First-principles data

Q: What does PET-MAD, anharmonic (SCPH), on a structure that the potential relaxed and DFT didn't give for SrO2 [I4/mmm] (temperature: 300)?
A: The lowest static mode wavenumber in the superlattice at 300 K from SCPH using a machine-learned force field is 61 1/cm, the lowest cell-doubling ω_static (SCPH, 300 K, MLIP) is 80 1/cm, the anharmonicity score σ^A with quantum zero-point fluctuations at 300 K from SCPH using an MLIP is 0.35, the SCPH phonon free energy at 300 K using a machine learning interatomic potential is 10.5 meV atom⁻¹, the dynamical stabilization temperature (SCPH, machine-learned potential) is 0.0 K and the degree of anharmonicity σ at 300 K from SCPH with a machine-learning interatomic potential, neglecting zero-point vibrations is 0.38.

Q: What does PET-OMat, anharmonic (SCPH), on a structure that the potential relaxed and DFT didn't give for VFeO₄ [F-43m] (temperature: 300)?
A: The lowest static mode wavenumber in the superlattice at 300 K from SCPH using a machine-learned force field is 20 1/cm, the lowest cell-doubling ω_static (SCPH, 300 K, MLIP) is 20 1/cm, the anharmonicity score σ^A with quantum zero-point fluctuations at 300 K from SCPH using an MLIP is 0.27, the SCPH phonon free energy at 300 K using a machine learning interatomic potential is 33.6 meV atom⁻¹, the dynamical stabilization temperature (SCPH, machine-learned potential) is 0.0 K and the degree of anharmonicity σ at 300 K from SCPH with a machine-learning interatomic potential, neglecting zero-point vibrations is 0.30.